First-principles data

Ca3AsN (space group Cmcm)
functional: r2SCAN
theoretical density: 3.19 g/cc
energy relative to the most stable decomposition products: 165 meV per atom
E_coh: 3.91 eV per atom
density of states at the Fermi level: 0.01 per eV per atom